DFT results

non-crystalline Si₂N₂O with functional groups at areal densities of 1.7 nm⁻² (NH₂), 3.4 nm⁻² (OH) and 3.4 nm⁻² (NH), etch step (*O)SiF3 + HCl(g) → *OH + SiClF3(g) (HCl breaking the last Si-O back bond; once the site has reacted with 2 HF; the site also has a dative bond to *NH2), Si centre, initial d(Si–F) = 1.64, 1.64, 1.67 Å, d(Si–N) = 1.75 Å, d(Si–O) = 1.77 Å, breaking the bond initially 1.77 Å long, 1.18 nm² cell by rev-vdW-DF2//r2SCAN+rVV10 (remark: r2SCAN+rVV10 missed its lab check on barriers; a higher saddle may lie on the way; a proton is already shared or passed in the adsorbed state; its edge-sharing tetrahedra may be unusually reactive; one patch of a glass that a learned potential made; one site of one small amorphous model; other bonds change too; the reference surface relaxed to a lower form; the surface is metastable, as it has a lower form) -> activation barrier relative to the adsorbed reactants 2.75 eV
Si(110) with a full monolayer of H, one bound to each top Si atom, surface Si atom (bonded to 3 Si, and to Cl of the adsorbate; 2.1 Å below the adsorbate-free surface's top heavy atom) beside reacted ClF3 (split into Cl (on Si) and 3 × F (on Si)), θ = 0.80 nm⁻² by HSE06 ΔSCF on r2SCAN+rVV10 geometries (remark: other products may be lower) -> Si 2p3/2 BE (vs. E_vac of the adsorbate-free surface, one-point calibration to experiment) 104.80 eV, silicon 2p3/2 core-electron binding energy shift (ΔCEBE) from the same level in the substrate 0.84 eV
Zr adatom on a free-standing 1T-PtS₂ monolayer containing a single top-layer S vacancy by HSE06+rVV10 on r2SCAN+rVV10 geometries (remark: the same calculation in r2SCAN+rVV10 missed its lab check) -> E_TS − E_free atom for penetration through the sheet -4.63 eV, ΔE_TS for passing through the sheet (ref. adatom on pristine sheet) 1.23 eV
underdense amorphous InGaZnO₄ of density 4.75 g/cm³, hydroxyl's O at interstitial H (charge +1) by HSE06 ΔSCF on r2SCAN geometries (remark: a learned potential made the glass; without the cell's charged background, about 0.2 eV higher per unit of positive charge; some sites aren't minima in HSE06; some sites include a lasting rearrangement of the glass) -> avg. ΔBE(O 1s) (33 sites, vs. mean O BE of the defect-free film) 1.74 eV, O 1s chemical shift with respect to the average O 1s binding energy in the defect-free film, lowest of 33 sites 0.92 eV, O 1s core-level binding energy shift relative to the O average in the defect-free film (maximum over 33 sites) 2.34 eV
niobium disilicide (P6₂22, #180), solute Mn atoms, chemical potentials bounded by the elemental phases or spontaneous vacancy formation, competing compounds not considered by PBEsol on r2SCAN geometries (remark: the same calculation in r2SCAN missed its lab check; this route is in doubt) -> activation energy for Nb-vacancy-mediated diffusion at equilibrium under Nb-rich conditions, referenced to the most stable site 9.17 eV, activation energy for Nb-vacancy-mediated diffusion at equilibrium under Si-rich conditions, referenced to the most stable site 6.49 eV
C-doped GaSb (F-43m, 5.5×10²⁰ cm⁻³, 3.12% of Sb sites substituted), periodic dopant array, charge state q = 0, cell fixed to the undoped r2SCAN+rVV10 lattice, no SOC by DFT-r2SCAN (remark: not checked against measurements; the conduction band edge is ill-defined) -> shift with doping of the lowest-lying state of the split conduction band minimum (CBM) -0.389 eV, spectral weight of the lowest level formed by splitting of the conduction band edge E_c 56 %, E(2nd-lowest split CBM level, doped) − E_CBM(undoped) 0.177 eV, spectral weight of the second-lowest level of the split conduction band edge 36 %
gas-phase dissociative ionization e⁻ + Mo(NtBu)2(NMe2) → Mo(NtBu)2 + NMe2⁺ (rearranged) + 2 e⁻ by PBE0-D3(BJ)//ωB97X-D3(BJ) (remark: not checked against measurements; a ground state's spin is unsure) -> thermodynamic threshold energy at 0 K 9.43 eV
4H-silicon carbide, B-on-Si substitution paired with a Cl-on-C substitution, ground-state structure at each charge state q by DD-r2SCAN (remark: not checked against measurements) -> algebraically smallest eigenvalue of P_ij, the elastic dipole tensor, in the +2 charge state with E_F at the valence-band edge (positive if the crystal expands) -3.2 eV, P_2 (principal elastic dipole components ordered P_1 ≤ P_2 ≤ P_3, positive = expansive), q = +2, E_F = E_VBM 5.8 eV, most positive principal value of the elastic dipole tensor for charge state +2, Fermi level pinned at the VBM (positive for an expansive defect) 13.1 eV
amorphous GaZnO_x (Ga/Zn = 5/1), Ga atom (bonded to 4 O; 3.03 Å from the defect) at interstitial H (charge -1; as a hydroxyl; nearest metals Ga at 2.4 Å, Ga at 2.6 Å, Zn at 2.7 Å, Ga at 3.0 Å and Ga at 3.2 Å) by HSE06 on r2SCAN geometries (remark: such values missed their lab check; a learned potential made the glass; metals trap two of the electrons; includes a lasting rearrangement of the glass) -> nuclear quadrupole coupling constant C_Q of ⁷¹Ga -23.5 MHz
amorphous SiO2 with 4.1 OH per nm², band of the O-H stretch of hydrogen-bonded OH bonded to Si (one mode per cell) at the reacting site before the step O-H* + (O)2MoCl3* → (O)3MoCl2* + HCl (earlier: MoCl5 binds at O-H and loses Cl as HCl, then the grafted group loses Cl as HCl to another O-H), 1.5 nm² cell by DFT-PBEsol (remark: such values missed their lab check in r2SCAN+rVV10; one small patch, and a learned potential made the glass) -> harmonic frequency 3370 cm^-1
wurtzite aluminum nitride, Ca-on-Al substitution paired with a N monovacancy, spin-polarized, total moment 0 μB at charge state 0 and 1 μB at charge state -1 by DFT-r2SCAN (remark: the carrier changes its orbital on the way; such barriers missed their lab check, and real ones can be far lower) -> Marcus barrier for conduction-band electron capture by the 0 charge state 0.00 eV
rearranged form of bare monoclinic HfO2(001), then modified (added HCl: 8.5 per nm²), recoil ejection of HCl from the surface, kick along the outward normal to the group HCl as a whole, which has no covalent bonds to the surface and whose Cl is outermost, 1.06 nm² cell at 0 K, one trajectory after a recoil of 0.1816 eV by r2SCAN molecular dynamics -> perpendicular kinetic energy E_⊥ of HCl at 52.3 fs 0.16 eV, perpendicular kinetic energy E_⊥ of HCl at 110.8 fs 0.12 eV
m-zirconia, C in an interstitial position, N↑ − N↓ equivalent to 1 μB at q = -1 and 0 μB at q = -2, higher-lying local minimum at q = -2 by DFT-r2SCAN (remark: one charge is never the lowest (negative U); such barriers missed their lab check, and real ones can be far lower) -> ΔE_b for electron capture, q = -1 (classical, from potential energy curves along the configuration coordinate) 0.00 eV, Marcus barrier for conduction-band electron capture by the -1 charge state 0.00 eV
antipolar o-ZrO₂ (Pbca) with 6.25% Ba cation substitution compensated by 3.12% vacancies on the O sublattice, in-plane lattice fixed to the polar phase's (001) plane at -2% biaxial strain, most stable orientation of this phase, one Zr₃₀Ba₂O₆₂ special quasirandom structure by DFT-r2SCAN (remark: not checked against measurements) -> relative energy (polar Pca2_1 film = 0) -46.0 meV per formula unit
6L WS₂ with layer sequence AbA–BcB–CaC–BcB–CaC–AbA (bottom to top), bottom-up stacking notation, uppercase anions by r2SCAN+rVV10 (remark: not checked against measurements) -> difference in mean electrostatic potential at the atomic sites (layer 2 minus layer 1, counted from the bottom) -46.4 mV, interlayer charge transfer (electrons moving from layer 1 up to layer 2) 1.64 ×10¹² cm⁻², difference in mean electrostatic potential at the atomic sites (layer 3 minus layer 2, counted from the bottom) -54.3 mV, interlayer charge transfer (electrons moving from layer 2 up to layer 3) 1.71 ×10¹² cm⁻², difference in mean electrostatic potential at the atomic sites (layer 4 minus layer 3, counted from the bottom) 54.6 mV, interlayer charge transfer (electrons moving from layer 3 up to layer 4) -1.74 ×10¹² cm⁻²
hafnium silicate (I4₁/amd, #141), F-on-O substitution paired with an Y-on-Hf substitution, charge +1, spin 1/2, about Cs symmetry, nucleus: Y with 7 O at 2.16 to 2.45 Å and 1 F at 2.30 Å, part of the defect, 2.45 Å from the atom with the most spin by DFT-HSE06 (remark: the isotropic part lacks core polarization) -> ⁸⁹Y Fermi contact coupling a_iso 3.03 MHz, anisotropic ⁸⁹Y hyperfine parameter b (A∥ = a + 2b) 0.07 MHz
dissociation of adsorbed BH₂ into adsorbed BH and H on Rh(100) by RPBE//rev-vdW-DF2 (remark: not checked against measurements) -> reaction energy with each species adsorbed separately -0.21 eV
Ru(CO)4 adsorbed on Al-terminated RuAl(100) precovered with 1.9 CH3CH(CH2)CH3 per nm², 1.07 nm² cell by rev-vdW-DF2 (remark: this method missed its lab check on clean surfaces; an adsorbed state may be short-lived; it may split as it lands) -> ΔE_ads (negative for stable adsorption) -2.98 eV, adsorption energy penalty vs. the clean surface (positive = weaker binding) 0.10 eV
cleavage of the In–P bond by HF in water for the In(OH)₂(H₂O)-PH₂ cluster model of InP, no explicit water beyond the model, etchant concentration 1 mol·L⁻¹, initial binding of the new group at the metal by ωB97M-V/SMD//B3LYP-D4 (remark: this method missed its lab check; the metal has fewer neighbors than in many solids, so may react far more easily than its film; the metal may hold too few waters; ωB97M-V's barriers on metals are below measured ones) -> log10 of the per-bond transition state theory rate in s⁻¹ at 25 °C in 1 M etchant -6.5
AlCl₂I* on Al-terminated D0₂₃ (tI16) ZrAl₃(110) by rev-vdW-DF2 -> adsorption-induced change in zero-point energy 0 eV, q_Bader(ads) -1.28 e, Δφ on adsorption at 1.47 nm² per adsorbate 0.30 eV, highest-frequency harmonic mode of the adsorbate 374 cm^-1
monoclinic gallium oxide, Zr-on-Ga substitution paired with a Ga monovacancy, 4-fold O-coordinated Ga site (mean distance 1.84 Å) and 4-fold O-coordinated Ga site (mean distance 1.84 Å), total magnetic moment 1 μB for q = -1 and 0 μB for q = -2, metastable configuration for q = -1 by DFT-r2SCAN (remark: it has rearranged away from the named sites; one charge is never the lowest (negative U); from an extrapolated curve; such values missed their lab check) -> Franck–Condon shift d_FC in charge state -1, from the geometry of charge state -2 0.59 eV, Huang–Rhys factor in charge state -1, starting from the geometry of charge state -2 14
a-SiOCN (11 at.% H, Si₄₀O₄₀N₁₈C₁₀H₁₄ supercell), reaction Si-O + CH3OH → Si-OCH3 + H-O of one molecule with one Si-O bond, lowest value found among bonds of this type by r2SCAN on r2SCAN+rVV10 geometries (remark: barely checked against measurements; the glass is a bond-switching model; probably about 0.2 eV too low, to judge by coupled cluster on molecules) -> saddle-point energy (isolated molecule + pristine glass taken as zero) 0.39 eV
molybdenum mononitride (Pnma, #62), P in an interstitial position, lowest-energy site, P referenced to PH₃ with H₂ as by-product by r2SCAN+rVV10 on rescaled r2SCAN geometries (remark: not checked against measurements; the defect's cell may have distorted, which slightly raises its energy; the small cell strains the interstitial, raising its energy) -> E_sol (no ZPE) 4.50 eV, energy of solution corrected for zero-point vibrations using r2SCAN frequencies 4.35 eV
elementary step AlCl₃I* → AlCl₃* + I* on the Al/Cu-terminated η2-CuAl(001) surface, with cell axes ordered b < c < a by rev-vdW-DF2 (remark: this method missed its lab check) -> transition-state energy relative to the adsorbed reactant 0.09 eV
amorphous oxide with a metal composition of In:Ga:Zn = 5:1:3, O atom (bonded to 4 In; to 3 In without the defect; 3.59 Å from the defect) at an O vacancy holding one H (charge -1; as H on metal; the missing O was bonded to 3 In and 1 Zn; nearest metals In at 2.0 Å, In at 2.0 Å, Zn at 2.3 Å, In at 2.5 Å and In at 3.7 Å) by HSE06 on r2SCAN geometries (remark: such values missed their lab check; a learned potential made the glass; it may ionize in a larger cell; metals trap two of the electrons, and in HSE06 such forms are almost never as stable as charge +1) -> C_Q(¹⁷O) 3.35 MHz
adsorbate-free CoSi₂(111) cut to expose an intact Si-Co-Si sandwich layer, Ga atom (in a molecule with no bond to the surface; bonded to 3 C) of intact adsorbed GaEt3, θ = 0.91 nm⁻² by r2SCAN ΔSCF on r2SCAN+rVV10 geometries (remark: its lab check passed, but had no case like this; its calibration, in a metal, may not carry over; at best metastable, as a reacted form is lower; a charge-transfer final state, so the main line may lie higher) -> Ga 2p3/2 core-level binding energy (CLBE, Fermi-level reference, aligned to one measured peak) 1115.05 eV
the reactant complex of the gas-phase protolysis Pt(CH3O)(MeCp)(CH3)2 + CH3OH → Pt(CH3O)2(MeCp)(CH3) + CH4, singlet by r2SCAN-D4//ωB97X-D3(BJ) (remark: not checked against measurements) -> ΔH_298 with respect to the isolated reactants -45.3 kJ mol⁻¹
dissociation of adsorbed CH₃C(CH₃)NC(CH₃)NCH(CH₂)CH₂ into CH₃C(CH₂)NC(CH₃)NCH(CH₂)CH₂* and H* on Al-terminated NiAl(100) by rev-vdW-DF2 (remark: not checked against measurements) -> reaction energy with each species adsorbed separately -0.29 eV
transition-state structure for P diffusing into ZrSi₂(021) (Si termination), axes c < a < b, 1.6 P atoms/nm², between its most stable site on the surface and that up to 2.58 Å deep by rev-vdW-DF2 (remark: the saddle leads to a state with a displaced host atom) -> maximum displacement of the host atoms 1.22 Å, elastic energy of the host crystal 2.99 eV
the reaction MoF6* → MoF5* + F* on Si-terminated Mo3Si(110) precovered with 14.8 H per nm², 1.35 nm² cell by rev-vdW-DF2 -> length of the breaking Mo-F bond in the transition state 3.20 Å, abs(ν_imag) at the TS, rigid slab 29 cm^-1, q_ads(TS), net Bader charge -1.42 e, zero-point vibrational energy correction to the forward reaction barrier 0.00 eV
solid C19H46N3SbSi3 (SMILES CC(C)(C)[N]1[Sb]2[N](C(C)(C)C)[Si](C)(C)C([Si]1(C)C)[Si](C)(C)[N]2C(C)(C)C), molecular solid, P21/c, 4 f.u. per primitive cell by r2SCAN-D4//rev-vdW-DF2 (remark: the same calculation in rev-vdW-DF2 missed its lab check on differences between like compounds) -> electronic energy change on sublimation (no vibrational terms) 122.6 kJ mol⁻¹, sublimation enthalpy at 298 K from the static energy with a −2RT correction 117.7 kJ mol⁻¹, DFT-D4 dispersion term in the electronic sublimation energy 90.7 kJ mol⁻¹
orthorhombic antimony selenide (Pnma, #62), Ag in an interstitial position, using elemental reference phases for the atomic chemical potentials by rev-vdW-DF2 with HSE06 band edges (remark: a lower state may be missing; not checked against measurements) -> ΔH_f (E_F = E_VBM + E_g/2) 0.56 eV, preferred defect charge q with the electron chemical potential at mid-gap 1 e